{"formula": "interstitial C near the interface of amorphous HfO2 on amorphous InGaZn4O7", "case": "0.4 Å into the amorphous HfO2 from interface 2, bonded to 3 O at charge +4, bonded to 2 O + 1 Zn at charge +2", "xc": "HSE06", "remark": "one site in one model; a metastable level; not converged with the cell's size; this method missed its lab check", "ε(+3/+2) − E_VBM, a-InGaZn₄O₇ [eV]": 2.10, "trap level (+3/+2) below EC of a-InGaZn₄O₇ [eV]": 0.37, "ε(+3/+2) − E_VBM, a-HfO₂ [eV]": 2.11, "trap level (+3/+2) below EC of a-HfO₂ [eV]": 3.45}